First-principles data

With r2SCAN+rVV10, we obtain for a free-standing (101) slab of nonpolar orthorhombic (Pbcn) ZrO2 with 5 cation layers (orientation given in the axes of a 5.0 × 5.6 × 5.2 Å cell, both faces clean) (remark: the same calculation in HSE06 missed its lab check; the Pbcn crystal isn't quite a minimum; it may have no barrier to the lower form; only metastable; the k-mesh can miss a band edge) an IE from the bulk valence band edge (higher-E_vac face) of 6.55 eV and a bulk-based ionization potential (IP) of the surface with lower E_vac of 6.18 eV. With r2SCAN+rVV10, we obtain for a freestanding (0001)-oriented film of wurtzite GaN (P63mc, 7 cation layers thick) (2 × 2, OH⁻ and H⁺ adsorbed on the positive and negative faces respectively, 3 of each per cell, 1 Y for Ga per 35 Å² cell in the outermost cation layer on the negative side) (remark: not checked against measurements; sensitive to the arrangement of H; the k-mesh can miss a band edge) an IP of the P+ surface of 5.12 eV, a VBM depth below the vacuum level of the negative polar face of 4.50 eV, an electron affinity of the positive polar surface of 2.93 eV, an electron affinity χ of the negatively poled surface of 2.31 eV and a calculated electronic band gap (counting any surface states) of 2.2 eV. With one-shot HSE06 on r2SCAN+rVV10 orbitals and geometries, we obtain for a free-standing (101) film of 8 cation layers cut from polar orthorhombic (Pca21) Hf0.5Zr0.5O2 (polar axis c, Hf and Zr in alternate planes, with 2 H2O taken up on each face per 37 Å² cell) (remark: this method missed its lab check; it may have no barrier to the lower form; sensitive to the arrangement of H; only metastable; the k-mesh can miss a band edge) an ionisation potential from the bulk valence band maximum at the negatively polarised face of 7.67 eV. With r2SCAN+rVV10, we obtain for a free-standing (101) film of 6 cation layers cut from tetragonal (P42/nmc) ZrO2 (indexed on a 3.6 × 3.6 × 5.2 Å cell, with 2 H2O taken up on each face, doped with 1 Sr for Zr and 1 O vacancy per 45 Å² cell, dopants in the middle layers) (remark: not checked against measurements; sensitive to the arrangement of H; the k-mesh can miss a band edge) a surface ionization potential on the side where the vacuum level lies higher of 6.98 eV, an ionization energy (IE) on the side with the lower vacuum energy of 6.85 eV, an electron affinity (EA) at the higher-vacuum-level face of 2.49 eV, an electron affinity of the surface with the lower vacuum level of 2.36 eV and a calculated electronic band gap (counting any surface states) of 4.5 eV. Calculations on a freestanding (0001)-oriented film of wurtzite GaN (P63mc, 7 cation layers thick) (2×2 lateral cell, 3 adsorbed OH⁻ on the positive polar face and 3 H⁺ on the negative one, 1 Sc on Ga sites per 35 Å² in the central layers of the film) with one-shot HSE06 on r2SCAN+rVV10 orbitals and geometries (remark: not checked against measurements; sensitive to the arrangement of H; the k-mesh can miss a band edge) yield an IP of the P+ surface of 5.71 eV, a VBM depth below the vacuum level of the negative polar face of 4.77 eV, an electron affinity of the positive polar surface of 2.60 eV, an electron affinity χ of the negatively poled surface of 1.66 eV and a calculated electronic band gap (counting any surface states) of 3.1 eV. Calculations on a free-standing (111) film of 6 cation layers cut from polar orthorhombic (Pca21) HfO2 (polar axis c, 1×2 cell, with 2 × (OH⁻ added on the positive face and H⁺ added on the negative face), doped with 2 Y for Hf and 1 O vacancy per 90 Å² cell, dopants in the outermost cation layer at the polarization's negative face) with r2SCAN+rVV10 (remark: not checked against measurements; sensitive to the arrangement of H; the k-mesh can miss a band edge) yield an IP of the P+ surface of 6.51 eV, a VBM depth below the vacuum level of the negative polar face of 5.68 eV, an electron affinity of the positive polar surface of 2.09 eV, an electron affinity χ of the negatively poled surface of 1.26 eV and a calculated electronic band gap (counting any surface states) of 4.4 eV. Calculations on a free-standing (100) film of 7 cation layers cut from rock salt (Fm-3m) MgO (3×3 cell, bare, doped with 1 Ba for Mg per 79 Å² cell, dopants in the outermost cation layer) with one-shot HSE06 on r2SCAN+rVV10 orbitals and geometries (remark: not checked against measurements; the k-mesh can miss a band edge) yield an ionization energy (IE) on the side nearer the dopant atoms of 4.88 eV, an ionization energy (IE) on the side opposite the dopants of 6.26 eV, a χ (dopant-side surface) of 0.72 eV, a far-side electron affinity of 2.10 eV and a calculated electronic band gap (counting any surface states) of 4.2 eV. Calculations on a free-standing (112) film of 8 cation layers cut from tetragonal (P42/nmc) HfO2 (indexed on a 3.6 × 3.6 × 5.2 Å cell, with 1 × (O replaced by NH) on each face per 36 Å² cell) with r2SCAN+rVV10 (remark: the same calculation in HSE06 missed its lab check; it may have no barrier to the lower form; sensitive to the arrangement of H; only metastable; the k-mesh can miss a band edge) yield a mean bulk-based ionization potential (IP) of the top and bottom surfaces of 6.52 eV. Calculations on a free-standing ZrO2 slab (parent phase: monoclinic P21/c, orientation: (001), cation layers: 6) (2×1, bare, 1 Ce for Zr per cell (54 Å²), dopants in the cation layer just beneath the outermost one) with one-shot HSE06 on r2SCAN+rVV10 orbitals and geometries (remark: not checked against measurements; the k-mesh can miss a band edge) yield an ionization energy (IE) on the side nearer the dopant atoms of 8.89 eV, an ionization energy (IE) on the side opposite the dopants of 8.81 eV, a χ (dopant-side surface) of 4.30 eV, a far-side electron affinity of 4.22 eV and a calculated electronic band gap (counting any surface states) of 4.6 eV. Calculations on the 6-cation-layer rutile (P42/mnm) TiO2(110) slab in vacuum (2×1, bare, 1 Ge for Ti per cell (38 Å²), dopants in the cation layer just beneath the outermost one) with one-shot HSE06 on r2SCAN+rVV10 orbitals and geometries (remark: not checked against measurements; the k-mesh can miss a band edge) yield an ionization energy (IE) on the side nearer the dopant atoms of 8.29 eV and an ionization energy (IE) on the side opposite the dopants of 8.32 eV. With r2SCAN+rVV10, we obtain for a free-standing (-111) film of 6 cation layers cut from monoclinic (P21/c) HfO2 (with 2 H2O taken up on each face, doped with 1 Ti for Hf per 44 Å² cell, dopants in the outermost cation layer) (remark: not checked against measurements; sensitive to the arrangement of H; the k-mesh can miss a band edge) an ionization energy (IE) on the side nearer the dopant atoms of 6.65 eV, an ionization energy (IE) on the side opposite the dopants of 6.50 eV, a χ (dopant-side surface) of 3.22 eV, a far-side electron affinity of 3.07 eV and a calculated electronic band gap (counting any surface states) of 3.4 eV. With one-shot HSE06 on r2SCAN+rVV10 orbitals and geometries, we obtain for a free-standing HfO2 slab (parent phase: monoclinic P21/c, orientation: (001), cation layers: 6) (2×1 cell, bare faces, 1 calcium in place of hafnium and 1 oxygen vacancy per 53 Å² cell, dopants in the first cation layer from the surface) (remark: not checked against measurements; the k-mesh can miss a band edge) an ionization energy (IE) on the side nearer the dopant atoms of 7.25 eV, an ionization energy (IE) on the side opposite the dopants of 8.16 eV, a χ (dopant-side surface) of 2.21 eV, a far-side electron affinity of 3.13 eV and a calculated electronic band gap (counting any surface states) of 5.0 eV. Calculations on a free-standing (110) film of 6 cation layers cut from rutile (P42/mnm) TiO2 (2×1 cell, bare, doped with 1 Y for Ti and 1 interstitial H per 38 Å² cell, dopants in the second cation layer) with one-shot HSE06 on r2SCAN+rVV10 orbitals and geometries (remark: not checked against measurements; the k-mesh can miss a band edge) yield an ionization energy (IE) on the side nearer the dopant atoms of 8.46 eV and an ionization energy (IE) on the side opposite the dopants of 8.27 eV.